First-principles data

According to DFT (LDA), Pd7Fe (Fm-3m) has a density of states within about 0.2 eV of the Fermi level of 1.373 states/eV per atom, a spin polarisation near the Fermi level of -26.73 % and a largest spin moment on one atom of 3.196 μB.
According to hybrid DFT (HSE06), SrY3Zn2 (P4/mmm) (on the lattice of SrCa3Zn2) has a density of states within about 0.2 eV of the Fermi level of 0.995 states/eV per atom.
According to DFT-PBEsol, Au4SnSiBi4 (Pm) ((001) biaxial strain, ε = +0.75%) has a density of states within about 0.2 eV of the Fermi level of 0.475 states/eV per atom, an energy relative to the unstrained cell of 0.477 meV/atom and a mean in-plane stress, positive in tension of 0.403 GPa.
At the r2SCAN+rVV10 level, RhNi2Ag3 (P4/mmm) shows a density of states within about 0.2 eV of the Fermi level of 1.058 states/eV per atom, a spin polarisation near the Fermi level of -66.90 % and a largest spin moment on one atom of 0.846 μB.
At the TASK level, dicopper selenide (Cu2Se) (C2/m) (lattice fixed to that of Cu2Te) shows a density of states within about 0.2 eV of the Fermi level of 0.084 states/eV per atom.
According to DFT (LDA), PtI2Br2 (P2/m) has a density of states within about 0.2 eV of the Fermi level of 0.531 states/eV per atom, a shear modulus (Hill average) of 12.84 GPa, a Young's modulus (Hill average) of 34.30 GPa and a Poisson's ratio (Hill average) of 0.336.
At the DFT (LDA) level, W2Ru2CuAl3 (P4mm) shows a density of states within about 0.2 eV of the Fermi level of 0.627 states/eV per atom.
According to DFT (LDA), Mo2Si3C5 (R3m) has a density of states within about 0.2 eV of the Fermi level of 0.366 states/eV per atom.
According to DFT (r2SCAN), ScPd2Zn3 (P4mm) has a density of states within about 0.2 eV of the Fermi level of 0.384 states/eV per atom.
At the DFT-PBEsol level, Ag2CuSiTe4 (I-42m) (+3% [001] uniaxial strain) shows a density of states within about 0.2 eV of the Fermi level of 0.427 states/eV per atom, an energy relative to the unstrained cell of 2.462 meV/atom and a uniaxial stress, positive in tension of 1.042 GPa.
At the hybrid DFT (HSE06) level, Al5N2As2Sb (R3m) (lattice fixed to that of Ga5N2As2Sb) (remark: doubtful) shows a density of states within about 0.2 eV of the Fermi level of 0.074 states/eV per atom.
At the vdW-DF-cx level, LaPdSi (P-6m2) (-2.4% [1-100] uniaxial strain) (remark: doubtful: it relaxed to a cell whose proportions differ from the given one's by over 8%) shows a density of states within about 0.2 eV of the Fermi level of 0.836 states/eV per atom, a mean Fermi velocity of 3.401 10⁵ m/s, an energy relative to the unstrained cell of 2.128 meV/atom and a uniaxial stress, positive in tension of -1.057 GPa.
According to hybrid DFT (HSE06), ZrTiMo2N4 (Pmmm) has a density of states within about 0.2 eV of the Fermi level of 0.495 states/eV per atom.
According to r2SCAN+SOC, YV2Ga2 (I4/mmm) (external pressure of 10 GPa) has a density of states within about 0.2 eV of the Fermi level of 0.851 states/eV per atom.
At the r2SCAN+rVV10 level, MgPd2Cu (P4/mmm) shows a density of states within about 0.2 eV of the Fermi level of 0.208 states/eV per atom and a mean Fermi velocity of 8.241 10⁵ m/s.
According to MS0, La2AlGe (Amm2) has a density of states within about 0.2 eV of the Fermi level of 0.873 states/eV per atom and a mean Fermi velocity of 2.615 10⁵ m/s.
According to DFT (r2SCAN), CaIrNiSi2 (I-4m2) has a density of states within about 0.2 eV of the Fermi level of 0.530 states/eV per atom.
According to TM, BaSrMg4 (Imm2) (lattice fixed to that of BaSrAl4) has a density of states within about 0.2 eV of the Fermi level of 0.773 states/eV per atom.
At the DFT-PBEsol level, NbCo3Al2 (P4/mmm) shows a density of states within about 0.2 eV of the Fermi level of 0.519 states/eV per atom, a shear modulus (Hill average) of 113.4 GPa, a Young's modulus (Hill average) of 287.4 GPa, an elastic constant C11 of 342.5 GPa, an elastic constant C12 of 126.6 GPa and an elastic constant C13 of 147.4 GPa.
At the HSEsol level, TiAg2Au (I4/mmm) shows a density of states within about 0.2 eV of the Fermi level of 0.329 states/eV per atom, a spin polarisation near the Fermi level of 15.08 % and a largest spin moment on one atom of 0.792 μB.
According to DFT (LDA), orthorhombic SrCuO2 ((010) biaxial strain, ε = -2%) (remark: doubtful: a missing or small moment may come from starting with too little spin, or none) has a density of states within about 0.2 eV of the Fermi level of 0.175 states/eV per atom.
At the r2SCAN-L level, ZrRuCoGa (F-43m) shows a density of states within about 0.2 eV of the Fermi level of 0.130 states/eV per atom.
According to rVV10, SbGaSe2Te (Cm) has a density of states within about 0.2 eV of the Fermi level of 0.121 states/eV per atom.
According to DFT (LDA), Sn4PbSi3 (R3m) has a density of states within about 0.2 eV of the Fermi level of 0.125 states/eV per atom, a shear modulus (Hill average) of 31.36 GPa, a Young's modulus (Hill average) of 78.92 GPa, an elastic constant C11 of 97.09 GPa, an elastic constant C12 of 34.78 GPa and an elastic constant C13 of 28.09 GPa.
At the WC level, Zr2AgAuZn2 (P-6m2) (at 7.5 GPa) shows a density of states within about 0.2 eV of the Fermi level of 0.512 states/eV per atom.
At the DFT (r2SCAN) level, CaNi2Si (Pmmn) (lattice fixed to that of BaNi2Si) shows a density of states within about 0.2 eV of the Fermi level of 0.438 states/eV per atom.
At the MN15-L level, Pt3Au2Cu (P-3m1) (-0.5% uniaxial strain along [1-100]) shows a density of states within about 0.2 eV of the Fermi level of 0.454 states/eV per atom.
At the AM05 level, LiO8 (Cm) (+3% shear deformation between [010] and [100]) shows a density of states within about 0.2 eV of the Fermi level of 0.292 states/eV per atom.
According to DFT-PBEsol, Y3IrCu2Al3 (P-62m) has a density of states within about 0.2 eV of the Fermi level of 0.825 states/eV per atom, a shear modulus (Hill average) of 36.46 GPa, a Young's modulus (Hill average) of 97.37 GPa, an elastic constant C11 of 141.9 GPa, an elastic constant C12 of 63.83 GPa and an elastic constant C13 of 88.61 GPa.
At the hybrid DFT (HSE06) level, ZrCr5Ga2 (P-4m2) shows a density of states within about 0.2 eV of the Fermi level of 0.487 states/eV per atom.
According to hybrid DFT (HSE06), HfTiO (P3m1) (lattice fixed to that of HfZrO) has a density of states within about 0.2 eV of the Fermi level of 0.249 states/eV per atom and a mean Fermi velocity of 5.595 10⁵ m/s.
At the hybrid DFT (HSE06) level, Ta2Co (I4/mcm) (remark: doubtful: the average over energy may be far from the value at the Fermi level itself, and can even change the other way) shows a density of states within about 0.2 eV of the Fermi level of 0.653 states/eV per atom.